{"compound": "MgCuClBr3", "system": "2D sheet", "method": "GGA-PBEsol", "a-axis length [Å]": 3.575, "b-axis lattice constant [Å]": 6.614, "average nearest-neighbour interatomic distance [Å]": 2.471, "thickness d from the bottommost to the topmost atom [Å]": 3.022}
{"compound": "MoNiSi", "space_group": "F-43m", "system": "on the lattice of MoIrSi", "method": "MACE-MPA-0 (machine-learned potential)", "frequency of the lowest Γ-point optical mode (negative values denote imaginary frequencies) [cm-1]": 83.69}
{"compound": "Si7C", "space_group": "P-43m, #215", "method": "r²SCAN", "compression modulus [GPa]": 113}
{"compound": "alpha-germanium monotelluride", "system": "at 3 GPa", "method": "GGA-PBEsol", "frequency of the lowest Γ-point optical mode (negative values denote imaginary frequencies) [cm-1]": 71.22}